Simulation summary

Cu3Se2 (P-421m), P substituting for Se, 25% P by GGA-PBEsol (remark: doubtful) => change in volume per atom -2.953 %
Fe2SSe (P4/nmm), Sb substituting for Se, under +1.5% of biaxial strain in the (001) plane, 25% Sb by rev-vdW-DF2 (remark: doubtful) => change in volume per atom 2.623 %
ice VIII (H2O), N_O center, 25% N by PBE+D3(BJ) (remark: doubtful) => change in volume per atom 6.705 %
cubic Laves phase Pt2Ca, Au_Pt center, 25% Au by r²SCAN (remark: doubtful) => change in volume per atom 2.971 %
GaInCu2Se4 (I-4, No. 82), Pb_Ga center, 1 in 4 by GGA-PBEsol (remark: doubtful) => change in volume per atom 2.885 %
cubic ReO3 (Pm-3m), Ta substituting for Re, 25% Ta by GGA-PBE (remark: doubtful) => change in volume per atom 2.572 %
hieratite (K2SiF6), Cs_K center, 1 in 8 by r²SCAN (remark: doubtful) => change in volume per atom 5.273 %
SnSi5C4Ge2 (P3m1, No. 156), Ga_Si center (site 3 of 5), 20% Ga by GGA-PBE (remark: doubtful) => change in volume per atom 1.949 %
SnGeSiN4 (I212121, No. 24), Ce_Sn center, 1 in 4 by GGA-PBEsol (remark: doubtful) => change in volume per atom -1.118 %
M'-TaYO4, Hf_Y center, 25% Hf by GGA-PBEsol (remark: doubtful) => change in volume per atom -3.058 %
ZrN (P63/mmc), Hf substituting for Zr, 25% Hf by r²SCAN (remark: doubtful) => change in volume per atom -1.178 %
CuNi (P-6m2, No. 187), Fe_Ni center (site 3 of 3), 20% Fe by GGA-PBEsol (remark: doubtful) => change in volume per atom 0.884 %
α-quartz SiO2, N_O center, 16.7% N by GGA-PBEsol (remark: doubtful) => change in volume per atom 2.492 %
omega-WB2, Cl_B center (site 3 of 3), 12.5% Cl by GGA-PBE (remark: doubtful) => change in volume per atom 26.32 %
Ag3Ti (Pm-3m, No. 221), Hf_Ti center, 25% Hf by GGA-PBEsol (remark: doubtful) => change in volume per atom 1.542 %
Co6MoNb (P-6m2, No. 187), Au_Co center (site 2 of 2), 1 in 18 by r²SCAN (remark: doubtful: the cells may be in different spin or electronic states, so their differences needn't come from the stated change) => change in volume per atom 4.666 %
CrNa2O4 (Cmcm, No. 63), Ca_Na center (4-fold site), 1 in 12 by r²SCAN (remark: doubtful) => change in volume per atom 0.077 %
pyrite-type IrO2, Al_Ir center, 25% Al by r²SCAN (remark: doubtful) => change in volume per atom -3.686 %
Li2RbH3 (P-3m1, No. 164), Mg_Li center, 1 in 8 by r²SCAN (remark: doubtful) => change in volume per atom 0.245 %
CrMo3N4 (P-3m1, No. 164), In_Cr center, 1 in 4 by GGA-PBE (remark: doubtful) => change in volume per atom 3.645 %
PdSeS (Pca21, No. 29), P_S center, 12.5% P by rev-vdW-DF2 (remark: doubtful) => change in volume per atom -4.306 %
Cd2SSe (P3m1), Ga substituting for Cd (next to 1 S and 3 Se), 25% Ga by GGA-PBEsol (remark: doubtful) => change in volume per atom -2.171 %
Na2ZnTaO4 (P-6m2), N substituting for O (next to 3 Ta), 25% N by r²SCAN (remark: doubtful) => change in volume per atom -5.707 %
iseite (Mo3Mn2O8), Cu_Mn center (3-fold site), 1 in 4 by GGA-PBEsol (remark: not the ground state) => change in volume per atom -0.947 %